Simulation summary

single Co atom on freestanding 1T-HfS₂ monolayer with two S vacancies at nearest sites on opposite faces was studied in r²SCAN+rVV10 (remark: not checked against measurements), where its barrier to pass through the sheet from where it lands equals 1.71 eV.